{"formula": "C at the Ga site near the Si3N4-on-GaN polar-face interfaces", "case": "Ga-face GaN(0001)/Si3N4, interface no. 1, 0.5 Å on the GaN side", "xc": "DFT-r2SCAN", "remark": "one site in one model; includes a wider rearrangement of the stack; the same calculation in HSE06 missed its lab check", "+1/-1 trap level above the GaN valence band edge [eV]": 2.33}